DFT results

Calculations on a neutral Sc-on-Ni antisite in ScNi2 (Fd-3m) (24-atom cell, Ni-rich) with DFT (PBEsol) yield a formation enthalpy of 3.0 eV.
With PET-MAD-S 1.6 (machine-learned potential), we obtain for a neutral Ga vacancy in GaAl2NAs2 (Imm2) (30-atom cell, from the pure elements) a formation enthalpy of 2.7 eV.